{"compound": "ordered Ta₃W₀.₅Mo₀.₅", "space_group": "No. 139", "system": "(100) surface, 4.6 Å film", "method": "DFT (PBEsol)", "WF [eV]": 4.68}